BiIn₂NiPd (space group P3m1, No. 156) (+0.75% biaxial strain in the (10-10) plane) was studied in vdW-DF3-opt1, where its density of states within about 0.2 eV of the Fermi energy equals 0.511 states/eV per atom. In6GaBi (space group P4/mmm) (-1.5% biaxial strain in the (100) plane) was studied in DFT-PBEsol, where its density of states within about 0.2 eV of the Fermi energy equals 0.483 states/eV per atom and its mean in-plane stress (negative in compression) equals -0.641 GPa.